Simulation summary

| formula | symmetry | system | theory | remark | work function [eV] |
|---|---|---|---|---|---|
| InCu2Zr | - | (110)-oriented film, ~9 Å thick, outermost Cu replaced by Au | r²SCAN | - | 4.81 |
| MnP-type WP | Pnma | (010) surface, 9.7 Å film | rMS-RPBEl | - | 4.32 |
| MoVTa | - | (100)-oriented film, ≈8-Å-thick layer, indices in the ordered crystal's lattice basis | GGA-PBEsol | - | 4.00 |
| InHf5 | No. 123 | (110) surface, 4.4 Å thick film | r²SCAN | - | 4.07 |
| B2 ScZn | Pm-3m | (110) surface, 9.3 Å film | HSE | - | 3.91 |
| In2Mg | No. 189 | (10-10) surface, 19.4 Å thick film | SG4 | - | 3.64 |
| Ca2GaAl2 | C2/m | (010) surface, 8.9 Å film | HSE03 | - | 3.50 |
| americium monophosphide | No. 225 | (110) surface, 11.9 Å thick film | PBEsol+D4 | - | 3.24 |
| TaZr2C2N | No. 156 | (11-20) surface, 4.8 Å thick film | MS-PBEl | - | 3.25 |
| MoV2S6 | No. 12 | nanosheet, 1L | mBEEF | - | 5.97 |
| Pt5Ta | No. 12 | (100) surface, 12.6 Å thick film | GGA-PBEsol | - | 5.25 |
| NbCaO3 | No. 161 | (11-20) surface, 5.6 Å thick film | HSE | - | 2.66 |
| AgPd2V | No. 123 | (110) surface, 3.9 Å thick film | r²SCAN | - | 4.57 |
| Ti2TaSiC4 | No. 156 | (11-20) surface, 6.5 Å thick film | HSE | - | 3.58 |
| Zr3GeO | No. 63 | (110) surface, 13.4 Å thick film | r²SCAN | - | 3.62 |
| GaFe4Ti3 | No. 123 | (110) surface, 4.1 Å thick film | GGA-PBEsol | doubtful | 4.32 |